Calculated properties

GGA-PBE run on Ge (P43212), (001) surface, 7.0 Å film, hydrogen-capped (remark: doubtful: it includes the strain energy of another functional's geometry) finished: surface energy γ relative to the bulk crystal and gas-phase H2 = 0.512 J/m2
rSCAN run on (111) Si-I surface, 6.3 Å layer with hydrogen surface passivation (remark: doubtful: it includes the strain energy of another functional's geometry) finished: surface energy γ relative to the bulk crystal and gas-phase H2 = 0.095 J/m2
GGA-PBEsol run on SnC (P63mc), (10-10) surface, 9.2 Å film, hydrogen-capped finished: surface energy γ relative to the bulk crystal and gas-phase H2 = -0.169 J/m2
r²SCAN run on (010) Ge3Si2Sn surface (Imm2), 6.1 Å layer with hydrogen surface passivation finished: surface energy γ relative to the bulk crystal and gas-phase H2 = 0.234 J/m2